Computed values

[r2SCAN+D3(BJ)+SOC] ordered ZnSe₀.₅Te₀.₅ [I-42d, #122]: volume = 25.1 Å³/atom